tetragonal TaWMo<sub>3</sub> [I4mm, #107]
functional: r²SCAN+SOC
near-Fermi-level density of states (DOS, window half-width ≈ 0.4 eV): 0.394 states/eV per atom

tetragonal Ge<sub>2</sub>SiN<sub>4</sub> [I-42d, #122], Al<sub>Ge</sub> center, 25% Al
functional: r²SCAN
calculated width of the largest electronic gap close to E<sub>F</sub>: 2.879 eV
calculated energy gap between occupied and unoccupied states: 0.000 eV